1. chalcopyrite CuTe₂Tl, (001) in-plane biaxial strain of -0.5%: rev-vdW-DF2 computed E_gap 0.0 eV [lab value: unstrained CuTe2Tl (phase not stated): band gap = 0.9 eV]
2. Au₃Ru (space group Pm-3m): PBEsol (remark: doubtful) electronic density of states near the Fermi level (within about 0.2 eV) 1.446 states/eV per atom
3. Ag₃CuPd₂Sn₂ (space group Amm2): LAK (remark: doubtful: it includes the strain energy of another functional's geometry) E_f 0.0 eV/atom
4. CsKO₂Pd (space group C2/m): r²SCAN ⟨dNN⟩ (Cs site, 17-fold coordination) 3.339 angstrom
5. ScKTe2 (space group P-3m1): vdW-DF2 directionally averaged hole effective mass (harmonic mean) 0.314 m₀, shear modulus (VRH average) 17.53 GPa, VRH Young's modulus 43.59 GPa, elastic constant C11 56.19 GPa, elastic constant C12 18.16 GPa
6. BaSr3Mg2P4 (space group Cm): PBEsol (remark: without LO-TO splitting) maximum zone-center phonon frequency (no LO-TO splitting) 320 cm^-1
7. Nb₂S₄Se₃TeW₂ (space group Pm): rVV10 average volume per atom 21 Å³ per atom
8. Hf₂Ir₆Pt₃Zr (space group C2/m), (001) in-plane biaxial strain of +1.5%: PBEsol average volume per atom 16 Å³ per atom